PBEsol on HSE06 geometries gives chromium replacing aluminum in corundum (alumina) (charge 0, spin 3/2, about C3 symmetry, nucleus: Al with 6 O at 1.85 to 1.98 Å, 3.53 Å from the atom with the most spin, mean of 3 alike) (remark: the isotropic part lacks core polarization) an isotropic component of the aluminum-27 hyperfine interaction of 3.47 MHz and a ²⁷Al anisotropic hyperfine constant b (A∥ = a + 2b) of 0.63 MHz. r²SCAN on HSE06 geometries gives the carbon-hydrogen pair (C$_{\mathrm{N}}$–H$_{\mathrm{i}}$) in wurtzite aluminum nitride (space group P6$_3$mc) (charge -1, spin 1/2, about Cs symmetry, nucleus: Al with 3 N at 1.90 to 1.91 Å and 1 C at 1.91 Å, 2.31 Å from the atom with the most spin, mean of 2 alike) (remark: this charge is never the stable one; the isotropic part lacks core polarization) an isotropic component of the aluminum-27 hyperfine interaction of 20.9 MHz and a ²⁷Al anisotropic hyperfine constant b (A∥ = a + 2b) of 2.57 MHz.